Computed values

With HISS, we obtain for Hf substituting for In near the a-HfO2/a-In3GaZn2O8 interface (distance to interface 1 = 1.5 Å, in a-In3GaZn2O8, O coordination number 5) (remark: one site in one model; shallow levels aren't counted) a stable charge across the gap of amorphous In3GaZn2O8 of 1 e.